First-principles data

Formula & Symmetry & System & Method & Formation energy of the most stable exchange antisite pair [eV] \\
\hline
chalcopyrite BeSnAs2 & I-42d & - & r2SCAN+rVV10 & 0.95 \\
YMnAl & Imma & - & DFT-r2SCAN & 0.12 \\
Cu$_{2}$MgSnSe$_{4}$ (copper magnesium tin selenide) & I$\bar{4}$2m & elements: metals & DFT-r2SCAN & 0.17 \\
ThNi$_{2}$Si$_{2}$ & I4/mmm & - & DFT-r2SCAN & 1.88 \\
RbAl$_{2}$Ge$_{2}$ & P$\bar{3}$m1 & elements: metals & DFT-r2SCAN & 0.99 \\
AgAuSe & C2/m & - & DFT-r2SCAN & 0.43 \\
CoBe$_{3}$ & Immm & elements: metals & DFT-r2SCAN & 1.43 \\
CdIn4Sb4Se & R3m & - & r2SCAN+rVV10 & 0.38 \\
Fe11Si5 & Pm-3m & - & DFT-r2SCAN & -0.74 \\
Ti$_{5}$Mn$_{7}$ & P$\bar{3}$m1 & - & DFT-r2SCAN & -0.01 \\
PdRh2Se4 & C2/m & elements: metals & DFT-r2SCAN & 0.16 \\
TaV$_{3}$Te$_{8}$ & P$\bar{6}$m2 & - & r2SCAN+rVV10 & -0.23 \\